First-principles data

compound & symmetry & system & method & remark & result \\
\hline
P atom occupying an Ru site in amorphous Ru₇₀Ta₃₀ & - & site average & r2SCAN & this method missed its lab check; a learned potential made the glass; sites were chosen for an easy hop of the host's atom & Q − Q_self for the vacancy hop, with Ru as the self-diffusing atom (barrier difference less binding) -0.35 eV \\
amorphous In-Ga oxide (In:Ga = 3:1) & - & O atom (bonded to 4 In; 2.52 Å from the defect) at an O vacancy with one H 2.3 Å away (charge -1; as H on metal; the missing O was bonded to 4 In; the metals nearest to the vacant site are Ga at 1.6 Å, In at 2.2 Å, In at 2.3 Å, In at 2.6 Å and In at 3.7 Å) & LAK on r2SCAN geometries & such values missed their lab check; a learned potential made the glass; it may ionize in a larger cell; metals trap two of the electrons, and in HSE06 such forms are almost never as stable as charge +1 & ¹⁷O quadrupole coupling C_Q (eQV_zz/h) 2.83 MHz \\
Cu(111) (clean surface) & - & C atom (bonded to 2 H and 2 C; one of 2 alike) of intact adsorbed (1,3-cyclohexadiene)(methylcyclopentadienyl)iridium, θ = 0.67 nm⁻² & r2SCAN on r2SCAN+rVV10 geometries & partly dissociated, with a bond stretched by over 18%; a charge-transfer final state, so the main line may lie higher & Bader charge of C with the core hole (hole charge included) -1.05 e; increase in the adsorbate's Bader electron population with the core hole (an overestimate of the charge transfer) 0.76 \\
diamond cubic Si & Fd-3m, #227 & substitutional sulfur (S_{Si}), charge +2, Td symmetry, atom: the defect's S, with 4 Si as neighbours & r2SCAN & - & maximum eigenvalue of the atom's 3×3 on-site Hessian block (all other atoms frozen) 6.67 eV/Å²; on-site IFC (intermediate axis, other atoms fixed) 6.67 eV/Å²; on-site IFC (softest axis, other atoms fixed) 6.60 eV/Å² \\
the reaction SiH3Cl* → SiH3* + Cl* on Si-terminated PtSi(011) (axes b < a < c) precovered with 15.8 Si per nm² & - & 1.58 nm² cell & RPBE//rev-vdW-DF2 & the search may have missed a lower arrangement of the layer & apparent activation energy relative to the gas-phase reactant 0.70 eV \\
rutile TiO₂ & P4₂/mnm, #136 & vacancy on the titanium sublattice (V_{Ti}), total magnetization (μB): 0 for q = -2, 1 for q = -3, metastable minimum for q = -3 & DD-r2SCAN & one charge is never the lowest (negative U); depends on the cell's size; the host also self-traps holes; such values missed their lab check & vertical optical emission energy, defect to valence band, charge -3 before capture 2.14 eV; vertical optical ionization energy, hole to the valence band, initial charge state -2 3.45 eV \\
ZrN(100) from a bare start, with 2.4 N per nm² substituted, each by 3 Cl & - & removal of one surface atom as ZrCl4(g), surface unit cell of 0.84 nm² & rev-vdW-DF2//r2SCAN+rVV10 & not checked against measurements; an upper bound & removal energy of the most easily removed site found, with surface species providing any ligands 5.33 eV \\
baddeleyite (ZrO₂) & - & tantalum–scandium defect pair (Ta_{Zr}–Sc_{Zr}), charge -1, spin 1/2, about C1 symmetry, nucleus: Sc with 7 O at 2.07 to 2.36 Å, part of the defect, 3.27 Å from the atom with the most spin & PBEsol on HSE06 geometries & transition-metal guests' couplings missed their lab check & isotropic component of the ⁴⁵Sc hyperfine interaction 1.59 MHz; (A∥ − a_iso)/2 for the ⁴⁵Sc nucleus 0.45 MHz \\